formula  space group  theory  result
monoclinic rubidium neptunium fluoride (Rb<sub>2</sub>NpF<sub>7</sub>)  C2/c, monoclinic  r²SCAN+U  local magnetic moment on Np 1.79 Bohr magnetons
hexagonal intermetallic GdPt<sub>2</sub>In  P6<sub>3</sub>/mmc, hexagonal  r²SCAN  local magnetic moment on Gd 7.07 Bohr magnetons
monoclinic C<sub>3</sub>Cs<sub>4</sub>O<sub>11</sub>Pa  C2/c, monoclinic  r²SCAN  local magnetic moment on Pa 0.17 Bohr magnetons
NbFe4Pd  F-43m  r²SCAN  local magnetic moment on Nb -0.90 Bohr magnetons; local magnetic moment on Fe 2.62 Bohr magnetons; local magnetic moment on Pd 0.21 Bohr magnetons
monoclinic protactinium plutonium fluoride (PaPu<sub>2</sub>F<sub>12</sub>)  C2/m, monoclinic  r²SCAN+U  local magnetic moment on Pa 0.04 Bohr magnetons
tetragonal intermetallic ZrFeIr<sub>4</sub>Zn<sub>2</sub>  P4/mmm, tetragonal  r²SCAN  local magnetic moment on Zr -0.06 Bohr magnetons; local magnetic moment on Fe 3.40 Bohr magnetons; local magnetic moment on Ir 0.27 Bohr magnetons
trigonal lithium actinium ruthenium oxide (LiAc<sub>3</sub>Ru<sub>2</sub>O<sub>9</sub>)  P-3m1, trigonal  r²SCAN  local magnetic moment on Ru 1.10 Bohr magnetons
rhombohedral rubidium nickel rhodium fluoride (Rb<sub>2</sub>Ni<sub>3</sub>RhF<sub>12</sub>)  R-3m, rhombohedral  r²SCAN+U  local magnetic moment on Ni 1.63 Bohr magnetons; local magnetic moment on Rh -0.24 Bohr magnetons